Simulation summary

formula  symmetry  case  method  calculated minimum vertical band gap [eV]  lab value
HfTi3O8  Cmmm  +0.5% biaxial strain in the (001) plane  DFT-HSE06  3.667  -
trigonal MoWSe2Te2  P3m1  -  DFT-HSE06  0.943  -
luzonite Ga0.75Al0.25As  P-43m  +2.4% biaxial strain in the (001) plane, other dimensions held  RPBE+D4  0.666  Ga0.75Al0.25As (alloy, F-43m): band gap 1.81 eV (film, 300 K, direct, reflectivity)
trigonal AlGaInN3  P3m1  +2.4% uniaxial strain along [0001]  HSE06@PBE  1.345  -
cubic perovskite potassium trifluorozincate  -  -1.6% uniaxial strain along [001]  GW (G₀W₀@PBE)  8.492  -
cubic Rb2MgCaF6  Fm-3m  -0.5% uniaxial strain along [001]  HSE06@PBE  8.933  -
trigonal potassium fluorogermanate  P-3m1  -0.75% uniaxial strain along [0001]  DFT-r2SCAN  6.996  -
cubic titanium orthosilicate  F-43m  -  HSE03  5.762  -
tetragonal SnTiPb2O6  P4/mmm  -  DFT-PBE  1.847  -
monoclinic ordered GeS0.125Se0.875  Pm  +2.4% biaxial strain in the (001) plane, other dimensions held  HSE06@PBE  1.598  -
Ca2Ge  Pnma  -1.5% biaxial strain in the (001) plane, other dimensions held  WC  0.220  -
tetragonal BiScO2Te  I4mm  -3% biaxial strain in the (110) plane  r2SCAN0  3.340  -